Computed values

the reaction CH3NHCHC* → CH2NHCHC* + H* on Ni(111) by optB88-vdW//rev-vdW-DF2 (remark: the same calculation in rev-vdW-DF2 missed its lab check) => Ea from the adsorbed reactant 0.83 eV
reaction Cu(dmap)* → Cu(CH3N(CH3)CH2C(CH3)O)* + H* on Al-terminated θ-CuAl2(001), dmap: 1-dimethylamino-2-propoxide by optB88-vdW//rev-vdW-DF2 (remark: the same calculation in rev-vdW-DF2 missed its lab check; the barrier may be too low, as DFT didn't follow the whole path) => Ea from the adsorbed reactant 1.66 eV